Compound & Space group & Case & Functional & Remark & Result & experimental value \\
\hline
La2FeSn & Pnma & - & MACE-MPA-0 (machine-learned potential) & doubtful: it relaxed to a cell whose proportions differ from the given one's by over 8% & mean atomic volume 28.5 Å3/atom & - \\
Hg5ZnSe5Te & Pmm2 & - & GAM & - & theoretical band-gap energy 0.00 eV & - \\
8H-silicon carbide & - & +5.4% shear strain between [11-20] and [1-100] & DFT (LDA) & - & photon energy at which the absorption coefficient reaches 10 μm⁻¹ 4.539 eV; reflectance at 589 nm 22.89 %; 589 nm refractive index 2.835; imaginary refractive index (589 nm) 0.000; 193 nm refractive index 3.987; imaginary refractive index (193 nm) 2.096 & unstrained SiC (6H, P63mc): refractive index = 2.655 \\
Gd2Ti2O7 & C2/m & - & PBEsol+SOC & - & magnetic moment 1.26 μB per atom & - \\
HfSn3S8 & P3m1 & on the lattice of TiSn3S8 & HSE06+D3(BJ) & - & theoretical band-gap energy 1.92 eV & - \\
Sc5NiAg4 & P4/mmm & - & DFT-PBEsol & - & minimum optical phonon frequency ω_min at the Γ point (imaginary modes negative) 48.10 1/cm & - \\
C21H12OSe2 & P2/c & - & r²SCAN+D3(BJ) & doubtful: the cells may differ in a second way, such as a distortion that only some of them made, so their differences needn't come from the stated change & minimum optical phonon frequency ω_min at the Γ point (imaginary modes negative) 30.66 1/cm & - \\
C6H8Al2O4 & P-1 & at 4.5 GPa & rVV10 & - & cell parameter a 4.922 Å; lattice parameter b 4.857 Å; unit cell dimension c 7.282 Å; density ρ 1.949 g/cm^3; nearest-neighbor distance averaged over all atoms 1.156 Å; smallest first-neighbour distance of aluminum 1.745 Å & - \\